Calculated properties

According to DD-PBE0 on HSE06 geometries, interstitial Pt in wurtzite GaN (P63mc) (charge +1, spin 1/2, about C1 symmetry, nucleus: Ga with 4 N at 1.90 to 1.95 Å, 3.63 Å from the atom with the most spin) (remark: the isotropic part lacks core polarization) has a ⁶⁹Ga isotropic hyperfine coupling of -20.6 MHz and a Ga-69 dipolar hyperfine constant A_dip (A∥ = A_iso + 2A_dip) of 1.28 MHz.